DFT results

r²SCAN gives a lutetium atom occupying a hafnium lattice site next to a sulfur atom occupying an oxygen lattice site (LuHf–SO) in m-HfO<sub>2</sub> (in its lowest form at each charge) (remark: not checked against measurements) a lowest principal value of the force dipole tensor at defect charge q = -1, Fermi level at the top of the valence band (positive when it dilates the crystal) of 1.0 eV, a median eigenvalue of P<sub>ij</sub> for q = -1 and E<sub>F</sub> = E<sub>v</sub> (positive = lattice expansion) of 15.0 eV and a maximum eigenvalue of the elastic dipole tensor P<sub>ij</sub> for q = -1 and E<sub>F</sub> = E<sub>VBM</sub> (positive = expansive) of 28.3 eV.
HSE gives La on Al's site next to Zn on Al's site in alpha-Al2O3 (R-3c) (in its lowest form at each charge) (remark: the supercell may bias an open shell's anisotropy; not checked against measurements) a lowest principal elastic dipole moment at charge 0 (positive sign: defect expands the lattice) of 26.4 eV, a middle principal value of the elastic dipole tensor P<sub>ij</sub> at q = 0 (positive = expands the crystal) of 36.7 eV and a P<sub>1</sub> in the 0 charge state (elastic dipole principal values ordered P<sub>1</sub> ≥ P<sub>2</sub> ≥ P<sub>3</sub>, positive for dilatation of the crystal) of 45.3 eV.